Computed values

Task: estimate the r2SCAN+rVV10 result for Al4Gd3Si2O4N7 (P4bm, no. 100) (remark: the magnetic order is undecided).
Answer: net spin moment 0.0 μ_B/atom

Q: What does DFT-r2SCAN give for Ru2SmSi2 (P4/nmm, no. 129) (remark: 4f moments left out)?
A: The net spin moment is 0.0 μ_B/atom.